Simulation summary

Al₂O₃(11̄02) (α phase, clean surface), etch step *OH + *OH → *O + H2O(g) (H2O forming from OH and a neighbouring OH; once the site has reacted with 2 HCl), 1.22 nm² slab model by r2SCAN+rVV10 -> O-H distance at the transition state (a bond that the reaction forms) 1.13 Å, oxygen–hydrogen separation in the transition state for the bond that breaks 1.38 Å, O-Al distance at the transition state (a bond that the reaction breaks, shortest of 3) 1.86 Å, O-Al distance at the transition state (a bond that the reaction breaks, longest of 3) 2.92 Å, transition-state imaginary frequency ν‡ (lower limit) 650 cm⁻¹
hydroxylated α-cristobalite SiO₂(101) with 4.9 single silanols per nm², etch step H(g) → H (on its neighbour O), with none of the surface's bonds parted, though O-Si is stretched to 2.3 Å (the first reaction of H• near the Si-O back bond of (*O)2(*S)SiF; S in place of one of the site's O neighbours), A = 1.63 nm² per surface cell by r2SCAN+rVV10 -> r(O-H) at the TS, bond formed 1.20 Å, ν_imag of the transition state (lower bound) 1251 cm⁻¹